DFT results

With OFR2, we obtain for TaV2Nb2Si10 in I4/mmm (at 7.5 GPa) a calculated band-gap energy of 0.00 eV.
With hybrid DFT (HSE06), we obtain for GdVO4 in I41/amd (-0.75% biaxial strain in the (100) plane) a net magnetization of 1.17 μB/atom.
Calculations on Fe₄IrRhSi₂ in P-4m2 with PET-OMat-S (machine-learned potential) yield a lowest zone-center optical phonon frequency (negative if imaginary) of 104.4 cm-1.
Calculations on Al₃B₃N₃SbP₂ in P31m (+1.5% equibiaxial strain in (0001)) with DFT (r2SCAN) yield a strong-absorption onset (α = 10 μm⁻¹) of 2.776 eV, an optical reflectance for 589 nm light of 26.33 %, a refractive index at 589 nm of 3.106, an Im(ñ) at 589 nm of 0.075, a refractive index at 193 nm of 2.655 and an Im(ñ) at 193 nm of 1.486.
With hybrid DFT (HSE06), we obtain for ordered CaAl₁.₅Ga₀.₅Se₄ in Pm an average of the 8 shortest interatomic distances from the Ca site of 3.178 Å.
With DFT-PBEsol, we obtain for MoPtGa in Cmmm a D(E) averaged from about 0.2 eV below to about 0.2 eV above EF of 0.598 states/eV per atom.
Calculations on FeCo₂Pd in P3m1 with hybrid DFT (HSE06) yield a D(E) averaged from about 0.2 eV below to about 0.2 eV above EF of 0.407 states/eV per atom, a spin polarization near the Fermi level of -45.87 % and a maximum local spin moment of 3.229 μ_B.
Calculations on La₂Pd₂Au₃ in C2/m (+0.75% equibiaxial strain in (010)) with DFT (r2SCAN) yield a V/N of 21.8 Å³ per atom.
With DFT (r2SCAN), we obtain for CoPt₂ in I4₁/amd (non-spin-polarized) a D(E) averaged from about 0.4 eV below to about 0.4 eV above EF of 1.900 states/eV per atom.
With DFT (r2SCAN), we obtain for AlBN2 in R3m (on the lattice of GaBN2) a mh* (harmonic average over directions) of 0.626 m_0.
With SevenNet-l3i5 (machine-learned potential), we obtain for Ta3ZnN in Cmcm a bulk modulus of 191 GPa.
Calculations on Ni5AgIn9 in P31m with MACE-MPA-0 (machine-learned potential) yield a V/N of 19.1 Å³ per atom.